Simulation summary

We ran full matrix elements in PBEsol, on HSE06's bands on rutile GeO2 and found that its mobility of electrons from a full-matrix-element calculation is 410 cm²/Vs.